First-principles data

- NiB (P6<sub>3</sub>/mmc): DFT (PBEsol) lowest ω<sub>opt</sub>(Γ) (< 0 if imaginary) 210.3 cm-1
- NbReS<sub>2</sub>Se<sub>2</sub> (P-6m2): r²SCAN+rVV10 (remark: doubtful: it includes the strain energy of another functional's geometry) heat of formation -0.73 eV/atom